Computed values

Compound  Space group  Method  Formation energy per atom [eV per atom]
Al2Ti3S6Br6  P-31m  r2SCAN+rVV10  -1.36
La3AlO  Pm-3m  DFT-r2SCAN  -1.46